With MACE-MPA-0 (machine-learned potential), we obtain for HgGa4As4S (space group R3m, No. 160) a lowest ω_opt(Γ) (< 0 if imaginary) of 22.71 1/cm.
Calculations on a neutral Zn vacancy in YRhZn4 (space group F-43m, No. 216) (24-atom cell, μi = μi(pure element)) with PBEsol (remark: doubtful) yield a formation enthalpy of 1.58 eV.
Calculations on a (100)-oriented CaRhSi surface (space group P4/nmm, No. 129) (6.1 Å thick) with HISS (remark: doubtful: it includes the strain energy of another functional's geometry) yield a surface energy σ of 1.27 J/m².
Calculations on CoAg2Cu (space group R3m) with EAM (force field) yield a volume of 14.6 Å³/atom.
With r2SCAN, we obtain for a (110)-oriented Hf3ZrC4 surface (space group P4/mmm, No. 123) (4.6 Å thick) a work function Φ of 2.98 eV.
Calculations on the (100) surface of Nb2CuSi2 (space group Immm) (12.8 Å film) with PET-OMAD-S (machine-learned potential) yield a surface energy σ of 2.48 J/m².
Calculations on Mg3CdHg4Se8 (space group C2, No. 5) with r2SCAN (remark: doubtful: it includes the strain energy of another functional's geometry) yield a formation enthalpy of -0.71 eV atom⁻¹.
With HISS, we obtain for a neutral Mg-on-Zn antisite in Mg6ZnGa (space group C2/m) (32-atom cell) a DOS near EF (about ±0.4 eV) of 0.323 states/eV per atom.